Relaxed structures from a DFT study of the gas-phase protolysis RhF6 + CH3C(O)OH → Rh(CH3C(O)O)F5 + HF

They can include metastable forms and fragments. Learned potentials proposed many of the starting structures.

A free molecule (2 C, 5 F, 3 H, 2 O and 1 Rh atoms, quartet), relaxed in ωB97X-D3(BJ):
13
pbc="F F F"
Rh 0.13 1.763 0.62
C 0.12 -2.275 -0.892
H -0.713 -2.988 -0.879
H 0.973 -2.666 -0.318
H 0.441 -2.076 -1.925
C -0.265 -0.952 -0.279
O 0.579 -0.03 -0.21
O -1.472 -0.907 0.129
F -0.253 3.381 1.368
F -1.628 1.126 0.906
F -0.376 2.279 -1.043
F 1.856 2.329 0.319
F 0.609 1.015 2.203

A free molecule (2 C, 5 F, 3 H, 2 O and 1 Rh atoms, doublet), relaxed in ωB97X-D3(BJ):
13
pbc="F F F"
Rh -1.229 -0.93 0.527
C 1.229 1.394 -0.278
H 1.975 2.045 -0.753
H 0.221 1.83 -0.333
H 1.485 1.218 0.777
C 1.171 0.052 -0.95
O 0.396 -0.89 -0.744
O 2.097 -0.07 -1.845
F -0.126 -0.228 1.806
F -2.657 -1.016 1.643
F -2.133 -1.58 -0.896
F -1.706 0.809 0.013
F -0.724 -2.634 1.034

The products' complex (2 C, 6 F, 4 H, 2 O and 1 Rh atoms, quartet), relaxed in ωB97X-D3(BJ):
15
pbc="F F F"
Rh 0.326 1.898 0.414
F 1.995 2.407 -0.164
F -1.683 -1.161 1.231
F -0.073 3.63 0.795
F -1.405 1.355 0.988
F -0.322 2.014 -1.288
F 0.947 1.537 2.069
C 0.395 -2.289 -0.771
H -0.216 -2.795 -1.528
H 1.466 -2.427 -0.976
H 0.139 -2.66 0.233
C 0.135 -0.807 -0.734
O 0.797 -0.045 -0.006
O -0.798 -0.447 -1.534
H -1.705 -0.21 1.27

The reactants' complex (2 C, 6 F, 4 H, 2 O and 1 Rh atoms, quartet), relaxed in ωB97X-D3(BJ):
15
pbc="F F F"
Rh 0.534 1.761 0.878
F 1.386 0.268 1.489
F -1.073 0.776 0.892
F 2.13 2.681 0.839
F 0.898 1.033 -0.967
F -0.329 3.124 0.067
F 0.21 2.386 2.549
C -0.225 -1.988 -0.078
H 0.858 -1.854 -0.22
H -0.466 -3.043 0.105
H -0.556 -1.361 0.765
C -0.923 -1.463 -1.3
O -1.827 -2.275 -1.735
O -0.717 -0.389 -1.885
H 0.1 0.345 -1.398
